Simulation summary

| Compound | Functional | Remark | log₁₀ of the forward rate constant kf (s⁻¹) at 200 °C | log₁₀ of the forward rate constant kf (s⁻¹) at 300 °C | log₁₀ of the forward rate constant kf (s⁻¹) at 400 °C | log10 of the site-normalized backward rate constant in s⁻¹ at unit coverages, 300 °C |
|---|---|---|---|---|---|---|
| Co–CH2CHCH2 bond cleavage in adsorbed Co(CH2CHCH2), giving Co* + CH2CHCH2*, on Co/Si-terminated CoSi(100) | harmonic transition-state theory on RPBE//rev-vdW-DF2 | DFT didn't follow the whole path | 1.1 | 3.1 | 4.5 | 8.0 |